Simulation summary

1. a free-standing (011) film of 8 cation layers cut from polar orthorhombic (Pca21) Hf0.5Zr0.5O2, polar axis c, Hf and Zr in alternate planes, with 3 NH3 taken up on each face per 37 Å² cell: r²SCAN+rVV10 (remark: not checked against measurements; the bare film is only metastable; it may have no barrier to the lower form; some molecules are loosely bound and turn easily; sensitive to the arrangement of H; only metastable) ionization energy shift with respect to the bare film (referenced to the bulk band edge, average of both faces) -0.96 eV